DFT results

Task: estimate the r2SCAN meta-GGA result for Ge4Te5 in P-3m1.
Answer: elastic shear modulus 13 GPa and Young's modulus of elasticity 32 GPa

Task: estimate the r2SCAN meta-GGA result for LiMgZr4N6 in Pmmm.
Answer: elastic shear modulus 144 GPa and Young's modulus of elasticity 350 GPa

Q: What does r2SCAN+rVV10 give for BiSnSe3 in R3m?
A: The elastic shear modulus is 13 GPa and the Young's modulus of elasticity is 34 GPa.

Q: What does r2SCAN meta-GGA give for MnNi4Al2Ge in R-3m?
A: The elastic shear modulus is 55 GPa and the Young's modulus of elasticity is 149 GPa.

Task: estimate the r2SCAN meta-GGA result for Ba2CuTe4 in P-4m2.
Answer: elastic shear modulus 21 GPa and Young's modulus of elasticity 53 GPa

Task: estimate the r2SCAN+rVV10 result for marcasite-type RuSb2 in Pnnm.
Answer: elastic shear modulus 90 GPa and Young's modulus of elasticity 220 GPa

Task: estimate the r2SCAN meta-GGA result for Mg2HgTe3 in P31.
Answer: elastic shear modulus 14 GPa and Young's modulus of elasticity 36 GPa

Task: estimate the r2SCAN meta-GGA result for Cs3SrSiS4I in P21.
Answer: elastic shear modulus 7 GPa and Young's modulus of elasticity 16 GPa